Calculated properties

Within r2SCAN+rVV10 with HSE06 band edges, rhombohedral SrCN₂(01-12) on a hexagonal MoS₂(0001) substrate is found to have a valence offset (film less substrate) of 0.17 eV and a conduction offset (film less substrate) of 3.13 eV. F-43m AlP(110) on I-42d ZnSiAs2(110), fit 2 was studied in r2SCAN+rVV10 with dielectric-dependent hybrid r2SCAN band edges (remark: this method missed its lab check), where its valence offset (film less substrate) equals -1.03 eV and its conduction offset (film less substrate) equals -0.25 eV. Within r2SCAN with HSE06 band edges, the Sr/AlGaN₂(0001) interface (remark: this method failed its lab check) is found to have an electron barrier of 0.70 eV and a hole barrier of 3.48 eV. Pb(111) deposited on WO₂(111) was studied in r2SCAN+rVV10, where its work of separation equals 0.79 J/m², its work of adhesion (at most twice the metal's surface energy) equals 0.79 J/m², its contact angle equals 47 degrees and its spacing equals 2.20 Å.